[DFT (r2SCAN)] amorphous InGaZnO4 (cooled at 270 K/ps), O atom (bonded to 2 In and 1 Ga; 2.99 Å from the defect) at an O vacancy holding one H (charge +1; as H on metal; the missing O was bonded to 2 In and 1 Zn; nearest metals Zn at 1.9 Å, In at 2.1 Å, In at 2.3 Å, Ga at 3.2 Å and Ga at 3.3 Å) (remark: not checked against measurements; a learned potential made the glass; without the cell's charged background, about 0.2 eV higher per unit of positive charge; with the core hole its sign may differ): initial-state ΔBE(O 1s) vs. the O mean in the defect-free film = 0.09 eV, initial-state ΔBE(O 1s) vs. the same atom without the defect = 0.27 eV